First-principles data

Q: What does DFT (PBE) give for Al$_6$P$_5$As (P3m1) (at a pressure of 3 GPa)?
A: The direction-averaged hole mass m$_h$ (harmonic mean) is 0.398 m0.

Task: estimate the DFT (PBE) result for calcite-type GaBO3 (R-3c) (+1.5% biaxial strain in the (0001) plane) (remark: doubtful).
Answer: direction-averaged hole mass m$_h$ (harmonic mean) 1.436 m0